Relaxed structures from a DFT study of SiCl4 adsorbed on Si-terminated tetragonal WSi2(112) precovered with 4.8 Cl per nm²

They can include metastable forms and reference structures, such as a clean host or a free molecule. Learned potentials proposed many of the starting structures, and made any amorphous part.

A slab (Cl10Si61W24), relaxed in rev-vdW-DF2 with the first 48 atoms held:
95
Lattice="12.8777 0 0 -3.2607 9.6582 0 0 0 30" pbc="T T F"
Si 3.079 3.092 6
Si 9.518 3.092 6
Si -0.154 6.311 6
Si 6.285 6.311 6
Si 3.051 9.531 6
Si 9.49 9.531 6
Si 5.51 2.3 6.67
Si 11.949 2.3 6.67
Si 2.276 5.519 6.67
Si 8.715 5.519 6.67
Si -0.957 8.739 6.67
Si 5.482 8.739 6.67
W 1.479 1.485 7.321
W 7.918 1.485 7.321
W 4.685 4.705 7.321
W 11.124 4.705 7.321
W 1.451 7.924 7.321
W 7.89 7.924 7.321
Si 3.887 0.671 7.973
Si 10.326 0.671 7.973
Si 0.654 3.89 7.973
Si 7.093 3.89 7.973
Si 3.86 7.109 7.973
Si 10.299 7.109 7.973
Si 3.085 3.098 8.643
Si 9.524 3.098 8.643
Si -0.148 6.317 8.643
Si 6.29 6.317 8.643
Si 3.057 9.537 8.643
Si 9.496 9.537 8.643
W 5.493 2.283 9.294
W 11.932 2.283 9.294
W 2.26 5.503 9.294
W 8.699 5.503 9.294
W -0.973 8.722 9.294
W 5.465 8.722 9.294
Si 1.462 1.468 9.946
Si 7.901 1.468 9.946
Si 4.668 4.688 9.946
Si 11.107 4.688 9.946
Si 1.435 7.907 9.946
Si 7.874 7.907 9.946
Si 3.893 0.676 10.616
Si 10.332 0.676 10.616
Si 0.66 3.896 10.616
Si 7.099 3.896 10.616
Si 3.866 7.115 10.616
Si 10.304 7.115 10.616
W 3.083 3.097 11.255
W 9.522 3.098 11.256
W -0.15 6.317 11.258
W 6.288 6.317 11.256
W 3.055 9.536 11.26
W 9.494 9.536 11.254
Si 5.511 2.3 11.877
Si 11.948 2.303 11.876
Si 2.275 5.522 11.878
Si 8.715 5.521 11.877
Si -0.956 8.74 11.876
Si 5.48 8.742 11.876
Si 1.451 1.46 12.79
Si 7.891 1.46 12.8
Si 4.657 4.679 12.792
Si 11.098 4.681 12.796
Si 1.426 7.9 12.801
Si 7.863 7.898 12.792
W 3.907 0.694 13.146
W 10.348 0.693 13.143
W 0.675 3.911 13.145
W 7.113 3.913 13.145
W 3.881 7.13 13.149
W 10.318 7.133 13.144
Si 3.04 3.055 13.868
Si 9.481 3.057 13.871
Si -0.191 6.277 13.877
Si 6.249 6.273 13.871
Si 3.015 9.496 13.88
Si 9.45 9.496 13.867
Si 5.542 2.371 14.492
Si 12 2.35 14.492
Si 2.339 5.553 14.493
Si 8.764 5.574 14.492
Si -0.933 8.813 14.486
Si 5.554 8.773 14.487
Cl 11.98 2.322 16.577
Cl 5.497 2.381 16.576
Cl 2.318 5.478 16.576
Cl 8.74 5.552 16.577
Cl 5.587 8.744 16.572
Cl -1.016 8.813 16.568
Cl 2.529 8.755 18.338
Cl 0.1 6.796 19.496
Si 1.173 8.494 19.834
Cl 3.179 0.439 19.9
Cl 2.154 8.33 21.609

A slab (Cl10Si61W24), relaxed in rev-vdW-DF2 with the first 48 atoms held:
95
Lattice="12.8777 0 0 -3.2607 9.6582 0 0 0 30" pbc="T T F"
Si 3.079 3.092 6
Si 9.518 3.092 6
Si -0.154 6.311 6
Si 6.285 6.311 6
Si 3.051 9.531 6
Si 9.49 9.531 6
Si 5.51 2.3 6.67
Si 11.949 2.3 6.67
Si 2.276 5.519 6.67
Si 8.715 5.519 6.67
Si -0.957 8.739 6.67
Si 5.482 8.739 6.67
W 1.479 1.485 7.321
W 7.918 1.485 7.321
W 4.685 4.705 7.321
W 11.124 4.705 7.321
W 1.451 7.924 7.321
W 7.89 7.924 7.321
Si 3.887 0.671 7.973
Si 10.326 0.671 7.973
Si 0.654 3.89 7.973
Si 7.093 3.89 7.973
Si 3.86 7.109 7.973
Si 10.299 7.109 7.973
Si 3.085 3.098 8.643
Si 9.524 3.098 8.643
Si -0.148 6.317 8.643
Si 6.29 6.317 8.643
Si 3.057 9.537 8.643
Si 9.496 9.537 8.643
W 5.493 2.283 9.294
W 11.932 2.283 9.294
W 2.26 5.503 9.294
W 8.699 5.503 9.294
W -0.973 8.722 9.294
W 5.465 8.722 9.294
Si 1.462 1.468 9.946
Si 7.901 1.468 9.946
Si 4.668 4.688 9.946
Si 11.107 4.688 9.946
Si 1.435 7.907 9.946
Si 7.874 7.907 9.946
Si 3.893 0.676 10.616
Si 10.332 0.676 10.616
Si 0.66 3.896 10.616
Si 7.099 3.896 10.616
Si 3.866 7.115 10.616
Si 10.304 7.115 10.616
W 3.083 3.098 11.256
W 9.521 3.097 11.254
W -0.151 6.317 11.255
W 6.289 6.317 11.258
W 3.055 9.536 11.255
W 9.494 9.536 11.26
Si 5.509 2.302 11.876
Si 11.949 2.3 11.875
Si 2.277 5.522 11.877
Si 8.714 5.523 11.877
Si -0.959 8.742 11.877
Si 5.483 8.739 11.878
Si 1.452 1.46 12.801
Si 7.89 1.46 12.79
Si 4.659 4.681 12.795
Si 11.096 4.679 12.791
Si 1.424 7.899 12.793
Si 7.865 7.901 12.8
W 3.909 0.693 13.143
W 10.345 0.694 13.147
W 0.675 3.914 13.142
W 7.113 3.911 13.145
W 3.879 7.132 13.146
W 10.32 7.13 13.149
Si 3.042 3.057 13.87
Si 9.477 3.055 13.866
Si -0.19 6.273 13.87
Si 6.248 6.277 13.876
Si 3.012 9.497 13.869
Si 9.454 9.496 13.882
Si 5.559 2.351 14.492
Si 11.978 2.376 14.483
Si 2.323 5.573 14.493
Si 8.779 5.551 14.492
Si -0.883 8.772 14.49
Si 5.509 8.811 14.493
Cl 5.531 2.322 16.577
Cl 11.93 2.425 16.564
Cl 2.291 5.541 16.578
Cl 8.76 5.465 16.576
Cl -0.85 8.745 16.572
Cl 5.452 8.801 16.577
Cl 8.757 8.569 18.287
Cl 1.083 1.329 19.49
Si 12.267 0.243 19.805
Cl 10.658 1.488 19.888
Cl 9.171 8.89 21.564

A slab (Cl10Si61W24), relaxed in rev-vdW-DF2 with the first 48 atoms held:
95
Lattice="12.8777 0 0 -3.2607 9.6582 0 0 0 30" pbc="T T F"
Si 3.079 3.092 6
Si 9.518 3.092 6
Si -0.154 6.311 6
Si 6.285 6.311 6
Si 3.051 9.531 6
Si 9.49 9.531 6
Si 5.51 2.3 6.67
Si 11.949 2.3 6.67
Si 2.276 5.519 6.67
Si 8.715 5.519 6.67
Si -0.957 8.739 6.67
Si 5.482 8.739 6.67
W 1.479 1.485 7.321
W 7.918 1.485 7.321
W 4.685 4.705 7.321
W 11.124 4.705 7.321
W 1.451 7.924 7.321
W 7.89 7.924 7.321
Si 3.887 0.671 7.973
Si 10.326 0.671 7.973
Si 0.654 3.89 7.973
Si 7.093 3.89 7.973
Si 3.86 7.109 7.973
Si 10.299 7.109 7.973
Si 3.085 3.098 8.643
Si 9.524 3.098 8.643
Si -0.148 6.317 8.643
Si 6.29 6.317 8.643
Si 3.057 9.537 8.643
Si 9.496 9.537 8.643
W 5.493 2.283 9.294
W 11.932 2.283 9.294
W 2.26 5.503 9.294
W 8.699 5.503 9.294
W -0.973 8.722 9.294
W 5.465 8.722 9.294
Si 1.462 1.468 9.946
Si 7.901 1.468 9.946
Si 4.668 4.688 9.946
Si 11.107 4.688 9.946
Si 1.435 7.907 9.946
Si 7.874 7.907 9.946
Si 3.893 0.676 10.616
Si 10.332 0.676 10.616
Si 0.66 3.896 10.616
Si 7.099 3.896 10.616
Si 3.866 7.115 10.616
Si 10.304 7.115 10.616
W 3.083 3.098 11.256
W 9.521 3.097 11.254
W -0.151 6.317 11.255
W 6.289 6.317 11.258
W 3.055 9.536 11.255
W 9.494 9.536 11.26
Si 5.509 2.302 11.876
Si 11.949 2.3 11.875
Si 2.277 5.522 11.877
Si 8.714 5.523 11.877
Si -0.959 8.742 11.877
Si 5.483 8.739 11.878
Si 1.452 1.46 12.802
Si 7.89 1.46 12.79
Si 4.659 4.681 12.795
Si 11.096 4.679 12.791
Si 1.424 7.898 12.793
Si 7.865 7.901 12.8
W 3.909 0.693 13.143
W 10.345 0.694 13.147
W 0.675 3.913 13.143
W 7.113 3.911 13.145
W 3.879 7.132 13.146
W 10.32 7.13 13.149
Si 3.042 3.056 13.87
Si 9.477 3.055 13.866
Si -0.189 6.273 13.87
Si 6.249 6.277 13.875
Si 3.013 9.496 13.869
Si 9.454 9.496 13.883
Si 5.561 2.349 14.492
Si 11.977 2.376 14.484
Si 2.325 5.571 14.493
Si 8.778 5.553 14.492
Si -0.88 8.769 14.49
Si 5.511 8.808 14.493
Cl 5.532 2.32 16.577
Cl 11.926 2.426 16.565
Cl 2.292 5.539 16.578
Cl 8.759 5.471 16.577
Cl -0.846 8.739 16.572
Cl 5.455 8.797 16.577
Cl 8.757 8.585 18.299
Cl 1.146 1.321 19.451
Si 12.326 0.255 19.811
Cl 10.735 1.521 19.937
Cl 9.264 8.9 21.564

A slab (Cl10Si61W24), relaxed in rev-vdW-DF2 with the first 48 atoms held:
95
Lattice="12.8777 0 0 -3.2607 9.6582 0 0 0 30" pbc="T T F"
Si 3.079 3.092 6
Si 9.518 3.092 6
Si -0.154 6.311 6
Si 6.285 6.311 6
Si 3.051 9.531 6
Si 9.49 9.531 6
Si 5.51 2.3 6.67
Si 11.949 2.3 6.67
Si 2.276 5.519 6.67
Si 8.715 5.519 6.67
Si -0.957 8.739 6.67
Si 5.482 8.739 6.67
W 1.479 1.485 7.321
W 7.918 1.485 7.321
W 4.685 4.705 7.321
W 11.124 4.705 7.321
W 1.451 7.924 7.321
W 7.89 7.924 7.321
Si 3.887 0.671 7.973
Si 10.326 0.671 7.973
Si 0.654 3.89 7.973
Si 7.093 3.89 7.973
Si 3.86 7.109 7.973
Si 10.299 7.109 7.973
Si 3.085 3.098 8.643
Si 9.524 3.098 8.643
Si -0.148 6.317 8.643
Si 6.29 6.317 8.643
Si 3.057 9.537 8.643
Si 9.496 9.537 8.643
W 5.493 2.283 9.294
W 11.932 2.283 9.294
W 2.26 5.503 9.294
W 8.699 5.503 9.294
W -0.973 8.722 9.294
W 5.465 8.722 9.294
Si 1.462 1.468 9.946
Si 7.901 1.468 9.946
Si 4.668 4.688 9.946
Si 11.107 4.688 9.946
Si 1.435 7.907 9.946
Si 7.874 7.907 9.946
Si 3.893 0.676 10.616
Si 10.332 0.676 10.616
Si 0.66 3.896 10.616
Si 7.099 3.896 10.616
Si 3.866 7.115 10.616
Si 10.304 7.115 10.616
W 3.082 3.098 11.256
W 9.522 3.098 11.257
W -0.151 6.317 11.26
W 6.288 6.317 11.254
W 3.055 9.536 11.256
W 9.494 9.536 11.255
Si 5.509 2.302 11.876
Si 11.947 2.303 11.878
Si 2.274 5.522 11.877
Si 8.716 5.521 11.877
Si -0.956 8.739 11.877
Si 5.481 8.742 11.876
Si 1.451 1.46 12.793
Si 7.892 1.462 12.795
Si 4.657 4.679 12.793
Si 11.098 4.681 12.798
Si 1.424 7.899 12.801
Si 7.863 7.899 12.791
W 3.908 0.694 13.143
W 10.347 0.692 13.145
W 0.675 3.911 13.148
W 7.112 3.913 13.144
W 3.881 7.132 13.143
W 10.318 7.133 13.148
Si 3.043 3.055 13.871
Si 9.48 3.058 13.874
Si -0.192 6.277 13.88
Si 6.245 6.276 13.868
Si 3.015 9.496 13.871
Si 9.45 9.495 13.87
Si 12.002 2.343 14.495
Si 5.558 2.353 14.492
Si 2.344 5.556 14.488
Si 8.746 5.585 14.488
Si -0.926 8.815 14.49
Si 5.536 8.786 14.492
Cl 5.532 2.331 16.576
Cl 11.974 2.285 16.579
Cl 2.369 5.525 16.573
Cl 8.662 5.552 16.57
Cl -0.961 8.842 16.572
Cl 5.518 8.756 16.577
Cl -0.709 5.58 18.355
Cl 9.777 7.594 19.506
Cl 9.536 4.3 19.928
Si 10.82 5.879 19.851
Cl -1.07 6.036 21.623
